DFT results

r²SCAN, from the Fermi surface predicts that orthorhombic PaRuGe (Pnma, orthorhombic) has a mean plasma energy ħω_p of 1.72 eV.